First-principles data

* hafnium zirconium tin oxide HfZr2SnO8 in Amm2, #38: MACE-MPA-0 (machine-learned potential) (remark: without LO-TO splitting) ω_max(Γ) 673 1/cm
* ordered InCl0.5I0.5 in Amm2, #38, under biaxial strain of +2.4% in the (001) plane: LDA (VWN) average electron effective mass 0.27 mₑ
* HfMoCN in R3m, #160: optB88-vdW electronic DOS in a window of about ±0.2 eV centered on the Fermi energy 0.399 states/eV per atom, mean carrier speed at the Fermi energy 4.947 10⁵ m/s
* Al-Ag compound Al3Ag in Pm-3m, #221, lattice fixed to that of Pt3Ag: DFT-PBE bulk elastic modulus 104 GPa
* titanium(IV) oxide (TiO2) in P4_2/nmc, #137: PBEsol+U average electron effective mass 0.85 mₑ [measured: TiO2 (anatase, I41/amd): electron mass = 1 m_e (single crystal)]
* lead hafnium zirconium oxide Pb2HfZrO6 in R3m, #160: DFT-PBE lowest q = 0 optical phonon frequency ν_opt (minus sign if imaginary) -63.93 1/cm
* MgNiFe4O8 in R3m, -2.4% biaxial strain in the (0001) plane: rigid-ion Morse (force field) (remark: not the ground state) volume 10 Å³ per atom
* TeSe2 in P4_32_12, #96, (110) plane strained biaxially by +2%, remaining dimensions unchanged: DFT-PBEsol theoretical lowest direct band-gap energy E_dir 0.962 eV
* lead aluminum zirconium oxide PbAl2ZrO6 in I-42m, #121: SevenNet-l3i5 (machine-learned potential) ΔE_f -2.5 eV atom⁻¹
* beta-carborundum: DFT (LDA) theoretical lowest direct band-gap energy E_dir 4.504 eV [measured: smallest direct gap = 6.0 eV (cubic, 300 K)]
* gold copper oxide AuCuO in Cmme, #67: PBE+U hole conductivity effective mass (directional harmonic mean) 0.200 mₑ
* lead cadmium selenide PbCdSe2 in P3m1, #156: TPSS hole conductivity effective mass (directional harmonic mean) 0.658 mₑ